When the (11-20) surface of Sr2TeBr2 (space group P-3m1) (4.7 Å film) is calculated with HSE06, the CBM depth below vacuum is 2.13 eV.
We ran HLE16 on a (001) film of CaSn2Te3 (about 13 Å thick ({110} on the underlying cubic axes), with S for the outermost Te) and found that its CBM depth below vacuum is 4.73 eV.
When the (010) surface of Tl2HgSe2 (thallium mercury selenide) (space group Pbam) (film 11.4 angstroms in thickness) is calculated with HISS, the CBM depth below vacuum is 4.12 eV.
When the (100) LaBS3 surface (space group P2_1/m) (film 15.1 angstroms in thickness) is calculated with PBEsol, the CBM depth below vacuum is 4.18 eV.
We ran r²SCAN on the (010) surface of CuHgInTe3 (copper mercury indium telluride) (space group Cm) (film 11.1 angstroms in thickness) and found that its CBM depth below vacuum is 4.05 eV.
We ran LDA on a 2D sheet of Ga6Te4SeS (remark: doubtful) and found that its CBM depth below vacuum is 3.97 eV.
We ran rev-vdW-DF2 on the (0001) surface of Sr4HgPb2 (space group R-3m) (9.2 Å film) and found that its CBM depth below vacuum is 2.43 eV.
When the (001) surface of MgB2C2 (space group Pnnm) (9.7 Å film) is calculated with r2SCAN+D3(BJ), the CBM depth below vacuum is 3.62 eV.